When CuCoB2O5 (space group P-1) is calculated with r²SCAN+U, the theoretical band gap is 1.2 eV.
When CrSbF10 (space group P21/c) is calculated with r²SCAN+U+rVV10, the volume is 13 Å³ per atom.
When W2N3 (space group R-3c) is calculated with r²SCAN, the net moment is 0.0 μB per atom.
We ran r²SCAN on ZnGeSiO5 (space group P21) and found that its energy of formation is -2.2 eV per atom.
We ran r²SCAN on the (11-22) surface of Ca2VMoN4 (space group P63/mmc) and found that its surface energy is 1.4 J/m².
When ScW (space group Fd-3m) is calculated with r²SCAN, the energy of formation is 0.3 eV per atom.
We ran r²SCAN+U on Fe11O16 (space group P63mc) and found that its net moment is 0.5 μB per atom.
We ran r²SCAN on InGaO2 (space group P21/m) and found that its density is 6.36 g/cm³, its energy above competing phases is 38 meV/atom, its cohesive energy is 4.38 eV/atom and its states at Fermi level is 0.08 per eV per atom.
When Ac4AgGeP3 (space group R3m) is calculated with r²SCAN+rVV10, the net moment is 0.0 μB per atom.
We ran r²SCAN+U on CuCoInO4 (space group P-1) and found that its net moment is 0.0 μB per atom.
When La2NiInO6 (space group P-1) is calculated with r²SCAN+U, the volume is 13 Å³ per atom.
When ZrNbMn2FeZn (space group C2/m) is calculated with r²SCAN, the volume is 15 Å³ per atom.
We ran r²SCAN on SrZn2AsP (space group P21/m) and found that its density is 5.03 g/cm³, its energy above competing phases is 3 meV/atom and its cohesive energy is 3.02 eV/atom.
When TiNbNi2 (space group Pm) (non-spin-polarized) is calculated with r²SCAN, the volume is 14 Å³ per atom.
When VNi3P3 (space group Cmc21) is calculated with r²SCAN+rVV10, the density is 6.23 g/cm³, the energy above competing phases is 47 meV/atom, the cohesive energy is 4.93 eV/atom and the states at Fermi level is 0.31 per eV per atom.
When CrNbO5 (space group C2) is calculated with r²SCAN+U+rVV10, the theoretical band gap is 2.0 eV.
We ran r²SCAN on the (10-16) surface of Y2ZrBi2Se (space group P63/mmc) and found that its surface energy is 0.9 J/m².
We ran r²SCAN on the (20-21) surface of ZnGa2S4 (space group P-3m1) and found that its surface energy is 0.1 J/m².
We ran r²SCAN on FePtSi2 (space group P21/m) and found that its density is 9.48 g/cm³, its cohesive energy is 5.42 eV/atom and its states at Fermi level is 0.16 per eV per atom.
When α-diiron trioxide (space group R-3c) (element: Fe) is calculated with PBEsol+U+V (U and V by linear response), the largest moment of an atom by PBEsol+U+V is 3.83 μB.
We ran HSEsol on Fr2NaInCl6 (space group Fm-3m) and found that its volume is 30 Å³ per atom.
We ran r²SCAN on LiTiFeGa (space group F-43m) and found that its energy of formation is -0.2 eV per atom.
When the (310) surface of SiF4 (space group I-43m) is calculated with r²SCAN+D4, the surface energy is 0.1 J/m².
We ran r²SCAN on Sc7HfO4N4 (space group R-3m) and found that its bulk modulus is 205 GPa.